Calculated properties

With r2SCAN ΔSCF, we obtain for an In atom (neighbours O at 2.15, 2.15, 2.16, 2.26, 2.30 and 2.37 Å; nearest metal Ga at 3.04 Å; 3.56 Å from the defect) at interstitial H (charge +1; as a hydroxyl; nearest metals Ga at 2.4 Å, Ga at 2.4 Å, In at 2.8 Å, In at 2.9 Å and Ga at 3.0 Å) in amorphous In-Ga oxide (In:Ga = 1:1) (remark: not checked against measurements; a learned potential made the glass; includes a lasting rearrangement of the glass; without the cell's charged background, about 0.2 eV higher per unit of positive charge) a core-electron binding energy shift ΔCEBE of In 3d from the In mean in the defect-free film of 0.46 eV.